{"formula": "Er2I2Si", "sg": "R-3m", "xc": "HSE06+D3", "remark": "4f moments left out", "magnetic moment [μB per atom]": 0.00}
{"formula": "Ba6Cd2In", "sg": "Fmmm", "xc": "DFT-LDA", "magnetic moment [μB per atom]": 0.00}
{"formula": "La3SbTe2", "sg": "Immm", "xc": "r²SCAN+rVV10", "density [g/cm³]": 6.43, "energy above competing phases [meV/atom]": -2, "cohesive energy [eV/atom]": 5.16, "states at Fermi level [per eV per atom]": 0.53}
{"formula": "BRuTa", "sg": "Pmma", "case": "(311) slab", "xc": "r2SCAN meta-GGA", "work function [eV]": 4.72}
{"formula": "TiNb7", "sg": "I4/mmm", "xc": "DFT-LDA", "density [g/cm³]": 8.55, "energy above competing phases [meV/atom]": 15, "states at Fermi level [per eV per atom]": 1.58}
{"formula": "In2Bi", "sg": "P63/mmc", "case": "(0001) surface", "xc": "DFT (PBEsol)", "work function [eV]": 4.02}
{"formula": "Cd2MgTe4Zn", "sg": "I-4", "xc": "HSE06+D3", "volume [Å³ per atom]": 31.5}
{"formula": "Ca2Ga2O5", "sg": "Ima2", "xc": "r²SCAN (on a learned potential's structures, which DFT didn't relax again where its forces were small, with any size correction from that potential's own relaxations)", "migration barrier for interstitial Cu along the easiest path [eV]": 0.392}
{"formula": "La3Te4", "sg": "I-43d", "case": "neutral La-site vacancy (V_La)", "xc": "r²SCAN+rVV10", "change of the net moment by a vacancy [μB]": 0.00}
{"formula": "BCeCo4", "sg": "P6/mmm", "case": "(11-20) slab", "xc": "r2SCAN meta-GGA", "work function [eV]": 3.85}
{"formula": "hcp Cd", "sg": "P63/mmc", "xc": "r2SCAN meta-GGA", "density [g/cm³]": 8.44, "energy above competing phases [meV/atom]": 0, "cohesive energy [eV/atom]": 1.07, "states at Fermi level [per eV per atom]": 0.23, "experiment": "density = 8650 kg/m³ (hcp, 293 K), cohesive energy = 112 kJ/mol (hcp, atomisation energy)"}
{"formula": "CaGePt", "sg": "Pnma", "case": "(201) slab", "xc": "DFT (PBEsol)", "work function [eV]": 3.37}
{"formula": "LiMgPdGa", "sg": "F-43m", "case": "(311) surface", "xc": "r²SCAN+rVV10", "remark": "perhaps lowered by a distortion", "surface energy [J/m²]": 0.99}
{"formula": "F6NiTi", "sg": "R-3", "xc": "r²SCAN+rVV10", "largest atomic moment [μB]": 1.72, "magnetisation [T]": 0.00, "lead of parallel spins over the best other order [meV per magnetic atom]": -3}
{"formula": "CoNbTe5", "sg": "Cmcm", "xc": "r²SCAN+rVV10", "barrier to sliding [meV/Å²]": 4.80, "barrier to sliding, at the harder gap if there are two [meV/Å²]": 4.80}
{"formula": "Ba3MoO6", "sg": "P21/c", "xc": "HSE06 hybrid DFT", "computed band gap [eV]": 3.52}